Simulation summary

[r2SCAN] Sc6AgIn5 in P2/m: EFG tensor eigenvalue Vzz for Ag = 1.58 ×10²¹ V/m², asymmetry parameter η of the Ag EFG tensor = 0.23
[r2SCAN] Ac3CuAl2O9 in P-3m1: magnetic moment = 0.00 Bohr magnetons per atom